{"compound": "KNa2TlBr3Cl", "space_group": "Pm", "method": "hybrid DFT (HSE06)", "average bond length from Cl to its 6 closest atoms [Å]": 3.093, "average bond length from Br to its 6 closest atoms [Å]": 3.167}
{"compound": "PbSc2RuO6", "space_group": "R3", "system": "+2% biaxial strain in the (0001) plane, other dimensions held", "method": "DFT (r2SCAN)", "net spin moment [Bohr magnetons per atom]": 0.2}
{"compound": "Pb5Se7", "space_group": "C2/m", "method": "DFT (LDA)", "density of electronic states g(E) within roughly 0.4 eV on either side of the Fermi level [states/eV per atom]": 0.488}
{"compound": "MgAg6Al", "space_group": "P-6m2", "method": "MACE-MPA-0 (machine-learned potential)", "V/N [Å^3/atom]": 18}
{"compound": "Ba2LuPO6", "space_group": "Fm-3m", "method": "hybrid DFT (HSE06)", "remark": "without LO-TO splitting", "top zone-centre optical mode [cm-1]": 780}
{"compound": "Fe10SiGe", "space_group": "C2/m", "method": "DFT (PBEsol)", "V/N [Å^3/atom]": 11}
{"compound": "alpha-aluminium trifluoride", "space_group": "R-3c", "method": "DFT (PBEsol)", "Hill-averaged shear modulus GH [GPa]": 62.46, "Young's modulus (Voigt–Reuss–Hill average) [GPa]": 123.5, "C11 [GPa]": 109.8, "C12 [GPa]": -41.75, "C13 [GPa]": 28.62, "C33 [GPa]": 169.0}
{"compound": "ordered BaSi0.75Ge0.25O3", "space_group": "P1", "method": "DFT (PBEsol)", "electron band mass [m_0]": 0.48}